First-principles data

With DFT-HSE06, we obtain for Ba2Pb2Al2O7 in P-3m1, #164 a calculated band gap E_g of 3.93 eV.